Simulation summary

InSc2YN4 (No. 47), Ge dopant on an In site, 1 in every 4 substituted by PBEsol -> theoretical widest gap near the Fermi level 0.644 eV, theoretical gap between filled and empty levels 0.000 eV
ferberite (FeWO4) (P2/c), (001) surface, 7.4 Å film by r2SCAN+rVV10 -> ionization energy 5.63 eV
CrSeI (No. 11), 2D form, number of layers: 1 by TM -> ionization energy 5.35 eV
(110) Au2BaSi surface (No. 141), t_film = 9.4 Å by PBEsol -> surface energy 0.50 J/m²